Computed values

Q: What does SevenNet-0+D3(BJ) (machine-learned potential) give for LaScBi2Al4O12 [P-42m, #111] (remark: doubtful: the cell and its end members may not have kept one structure)?
A: The E_mix (ref. LaBiAl2O6 and ScBiAl2O6, both P42/mcm) is -6.513 meV atom⁻¹.

Task: estimate the GFN1-xTB (tight binding) result for neutral Ru_i in face-centered cubic Ru (36-atom supercell, referenced to the pure elements).
Answer: energy of formation 4.99 eV

Q: What does HSE06@PBE give for O_F in RhF3 [R-3c, #167] (with 16.7% oxygen)?
A: The theoretical maximum bandgap in the neighbourhood of the Fermi energy is 1.678 eV, the theoretical HOMO-LUMO gap is 1.678 eV, the total spin moment per cell is 1 Bohr magnetons and the highest spin magnetic moment among all atomic sites is 0.267 Bohr magnetons.

Task: estimate the PET-OMat-S+D3(BJ) (machine-learned potential) result for neutral Cu_i in α-GaN (Ga-rich case, periodic cell with 36 atoms).
Answer: energy of formation 4.72 eV

Q: What does GGA-PBE give for B_N in W2AlN [P63/mmc, #194] (1 out of 8)?
A: The a-axis lattice constant is 2.858 Å, the length of lattice vector c is 14.77 Å, the avg. dopant–NN distance (6 neighbors) is 2.173 Å and the ΔV_atom/V_atom is 0.688 %.

Task: estimate the PBE+D3(BJ) result for Si_Al (site 8 of 8) in Al8Se7S [Cm, #8] (1 out of 16).
Answer: a-axis lattice constant 32.96 Å, b 3.693 Å, length of lattice vector c 6.393 Å, avg. dopant–NN distance (4 neighbors) 2.416 Å and ΔV_atom/V_atom -1.231 %

Task: estimate the GGA-PBEsol result for Pb_Sb (site 1 of 2) in a sheet of ScBiSb2Te6 (1 out of 4) (remark: doubtful).
Answer: work function Φ 4.98 eV

Task: estimate the GGA-PBEsol result for neutral V_C in YC6 [P63/mmc, #194] (C-rich case, periodic cell with 42 atoms).
Answer: energy of formation 2.31 eV

Q: What does GGA-PBE give for Mg3ScAg4 [Im-3m]?
A: The heat of formation is -0.21 eV/atom.

Task: estimate the GGA-PBEsol result for a (110) slab of Hg2SeTe [Pmc21, #26] (7.7 Å thick film).
Answer: electron affinity 4.48 eV

Task: estimate the PET-MAD-S 1.6 (machine-learned potential) result for B substituting for C in Si3C2Ge [I-4m2] (1 in 10).
Answer: energy of substitution -0.20 eV

Task: estimate the HSE06+D3(BJ) result for C_N (next to 1 Ga and 3 In) in InGaAlN3 [P3m1, #156] (1 out of 18) (remark: doubtful).
Answer: total spin moment per cell 0.000 Bohr magnetons and highest spin magnetic moment among all atomic sites 0.000 Bohr magnetons